Simulation summary

K₂GaAlTe₄ [I4̄2m] / r2SCAN+rVV10 / energy of formation: -0.78 eV per atom
Cu₃VO₄ [Cm] / DFT-r2SCAN / energy of formation: -1.36 eV per atom
CsZnSb [P6₃/mmc] / optB86b-vdW / energy of formation: -0.43 eV per atom
SrNiSn₄ [Cmcm] / DFT-r2SCAN / energy of formation: -0.30 eV per atom